We ran r²SCAN ΔSCF on r²SCAN+rVV10 geometries on a surface Zr atom (bonded to 6 O and H; 0.9 Å below the adsorbate-free surface's top heavy atom) beside intact adsorbed SiHCl3 on clean monoclinic ZrO2(-111) slab (coverage 0.75 per nm²) (remark: its lab check passed, but had no case like this; its calibration, in a metal, may not carry over; at best metastable, as a reacted form is lower; less sure for a transition metal in a compound) and found that its core-level Zr 3d5/2 binding energy (from the vacuum level of the adsorbate-free surface, calibrated to one measured line) is 186.44 eV.